Calculated properties

MgPt₂Ga (space group I4/mmm, tetragonal) by r2SCAN → bare Drude plasma energy 7.01 eV, smallest principal value of unscreened ħω_p 5.42 eV, energy of the lowest-lying plasmon 17.51 eV, plasmonic figure of merit −ε′/ε″ at 633 nm 0.45, solar absorptance at zero transmittance 36 %, fraction of daylight transmitted by a 10-nm-thick film 37 %
Y4Pd2In5 (space group P2/m) by r2SCAN → bare Drude plasma energy 3.82 eV, smallest principal value of unscreened ħω_p 3.00 eV, energy of the lowest-lying plasmon 12.36 eV, plasmonic figure of merit −ε′/ε″ at 633 nm 0.24, solar absorptance at zero transmittance 38 %, fraction of daylight transmitted by a 10-nm-thick film 30 %